- Sc2PAs (space group R-3m, rhombohedral), neutral phosphorus monovacancy, supercell of 28 atoms: HISS DOS near EF (about ±0.4 eV) 0.130 states/eV per atom
- barium metaniobate (BaNb2O6) (space group Pbam, orthorhombic), lead on the niobium site, 12.5% Pb doping: r2SCAN lattice constant a 6.155 Å, b 10.53 Å, c-axis lattice parameter 3.935 Å, average bond length at the dopant site (6 nearest neighbors) 2.153 Å, volumetric strain based on volume per atom 1.977 %
- (11-20) RuCo2Ni surface (space group R3m, rhombohedral), 7.6-Å-thick slab: PBEsol total magnetic moment per atom 0.93 μB/atom
- Cs3GeF7 (space group P4/mbm), neutral Cs vacancy (6-fold site), 44-atom cell: r2SCAN calculated widest band gap in the vicinity of the Fermi level 6.419 eV, calculated occupied-unoccupied gap 0.000 eV
- Ta2V3Co (space group R-3m), Ti substituting for V, 1 in 12: MS-B86bl DOS near EF (about ±0.4 eV) 1.036 states/eV per atom
- Li2Ta3N5 (space group C2/m, monoclinic): PBEsol cell volume per atom 9.8 Å³ per atom
- Sc4CSeS2 (space group Cmmm, orthorhombic): HSE06 heat of formation -1.78 eV/atom
- Pt8PdCu2 (space group C2/m), (001) surface, 11.8 Å film: HISS DOS near EF (about ±0.2 eV) 0.575 states/eV per atom